DFT results

When La,Gd-codoped m-Hf0.5Zr0.5O2 (P21/c), 3.12% La and 3.12% Gd per cation site, compensating V_O on 1.56% of O sites (0 GPa, Hf15Zr15LaGdO63 quasirandom supercell, single configuration) is calculated with r2SCAN+rVV10 (remark: not checked against measurements), the energy relative to the polar Pca21 phase is -18.9 meV per formula unit.

When P21/c HfO2 with 12.5% of the cations replaced by Al and 6.25% by W (0 GPa, Hf26Al4W2O64 quasirandom supercell, single configuration) is calculated with PBEsol (remark: not checked against measurements), the energy relative to the polar Pca21 phase is -75.5 meV per formula unit.

When Ho-doped antipolar orthorhombic Pbca Hf0.5Zr0.5O2 with 6.25% Ho on the cation sites and 1.56% charge-compensating O vacancies on the O sites (0 GPa, Hf15Zr15Ho2O63 quasirandom supercell, single configuration) is calculated with PBEsol (remark: not checked against measurements), the energy relative to the polar Pca21 phase is -10.2 meV per formula unit.

When non-polar orthorhombic (Pbcn) Hf0.5Zr0.5O2 with C on 3.12% of the anion sites and compensating vacancies on 3.12% of the O sites (0 GPa, Hf16Zr16C2O60 quasirandom supercell, single configuration) is calculated with r2SCAN+rVV10 (remark: not checked against measurements), the energy relative to the polar Pca21 phase is 165.0 meV per formula unit.

When antipolar orthorhombic (Pbca) ZrO2 with N on 3.12% of the anion sites and H on 3.12% of the anion sites (Zr32O60N2H2 cell at its equilibrium lattice parameters) is calculated with PBEsol (remark: not checked against measurements), the energy relative to the polar Pca21 phase is -9.2 meV per formula unit.

When the P21/c monoclinic phase of Hf0.75Zr0.25O2 with Sc dopants at 12.5% of cation sites and charge-neutralizing O vacancies at 3.12% of sites (0 GPa, Hf21Zr7Sc4O62 quasirandom supercell, single configuration) is calculated with PBEsol (remark: not checked against measurements), the energy relative to the polar Pca21 phase is -52.5 meV per formula unit.

We ran HSE06 on r2SCAN+rVV10 geometries on P42/nmc HfO2 containing 3.12 cation% Sr, compensating O vacancies on 1.56% and further uncompensated O vacancies on 1.56% of the O sites (0 GPa, Hf31SrO62 quasirandom supercell, single configuration) (remark: the same calculation in r2SCAN+rVV10 missed its lab check; the tetragonal cell is distorted, and is tetragonal only on average) and found that its energy relative to the polar Pca21 phase is 41.0 meV per formula unit.

When P42/nmc tetragonal Hf0.25Zr0.75O2, Y on 6.25% of cation sites, compensating O vacancies on 1.56% of O sites (0 GPa, Zr23Hf7Y2O63 quasirandom supercell, single configuration) is calculated with LDA (remark: the same calculation in r2SCAN+rVV10 missed its lab check), the energy relative to the polar Pca21 phase is -9.7 meV per formula unit.

We ran PBEsol on monoclinic (P21/c) ZrO2 with Mg on 6.25% of the cation sites and Mo on 6.25% of the cation sites (stress-free, one quasi-random Zr28Mg2Mo2O64 cell) (remark: not checked against measurements) and found that its energy relative to the polar Pca21 phase is -43.9 meV per formula unit.

When P21/c ZrO2 with 6.25% of the cations replaced by Ca and 12.5% by Nb (0 GPa, Zr26Nb4Ca2O64 quasirandom supercell, single configuration) is calculated with r²SCAN (remark: not checked against measurements), the energy relative to the polar Pca21 phase is -61.1 meV per formula unit.

We ran r²SCAN on Mg/Nb co-doped orthorhombic Pbcn HfO2 with 6.25% Mg and 12.5% Nb on the cation sites (0 GPa, Hf26Nb4Mg2O64 quasirandom supercell, single configuration) (remark: not checked against measurements) and found that its energy relative to the polar Pca21 phase is 5.0 meV per formula unit.

We ran r2SCAN+rVV10 on tetragonal (P42/nmc) Hf0.25Zr0.75O2 with Ba on 6.25% of the cation sites and compensating vacancies on 3.12% of the O sites (stress-free, one quasi-random Zr23Hf7Ba2O62 cell) (remark: this method missed its lab check; the tetragonal cell is distorted, and is tetragonal only on average) and found that its energy relative to the polar Pca21 phase is 3.0 meV per formula unit.

We ran PBEsol on monoclinic (P21/c) ZrO2 with Mg on 6.25% of the cation sites and W on 6.25% of the cation sites (stress-free, one quasi-random Zr28Mg2W2O64 cell) (remark: not checked against measurements) and found that its energy relative to the polar Pca21 phase is -46.2 meV per formula unit.

When Al,Gd-codoped m-Hf0.5Zr0.5O2 (P21/c), 3.12% Al and 3.12% Gd per cation site, compensating V_O on 1.56% of O sites (0 GPa, Hf15Zr15AlGdO63 quasirandom supercell, single configuration) is calculated with r²SCAN (remark: not checked against measurements), the energy relative to the polar Pca21 phase is -48.6 meV per formula unit.

When Ba/W co-doped orthorhombic Pbcn HfO2 with 6.25% Ba and 6.25% W on the cation sites (0 GPa, Hf28Ba2W2O64 quasirandom supercell, single configuration) is calculated with r²SCAN (remark: not checked against measurements), the energy relative to the polar Pca21 phase is -25.4 meV per formula unit.

When Al-doped antipolar orthorhombic Pbca Hf0.25Zr0.75O2 with 6.25% Al on the cation sites and 1.56% charge-compensating O vacancies on the O sites (0 GPa, Zr23Hf7Al2O63 quasirandom supercell, single configuration) is calculated with r²SCAN (remark: not checked against measurements), the energy relative to the polar Pca21 phase is 9.4 meV per formula unit.